* I11 Mo2 Rb2 Tl3 in Cm: DFT (r2SCAN) theoretical density 5.18 g/cc, E_coh 2.60 eV/atom
* Au4 Mg1 Sn5 in C2/m: DFT (r2SCAN) theoretical density 9.92 g/cc, signed distance to the hull of all other phases (positive above) 20 meV/atom, E_coh 3.37 eV/atom, N(EF) 0.31 per eV per atom
* Ca1 La1 Si1 in I4/mmm: DFT (r2SCAN) theoretical density 3.94 g/cc, signed distance to the hull of all other phases (positive above) 68 meV/atom, E_coh 4.12 eV/atom, N(EF) 0.35 per eV per atom
* B2 CoAl in Pm-3m: DFT-PBE theoretical density 6.15 g/cc, signed distance to the hull of all other phases (positive above) -174 meV/atom, E_coh 4.82 eV/atom, N(EF) 0.38 per eV per atom; vs measured: density 6.04 g/cm³ (given as specific gravity)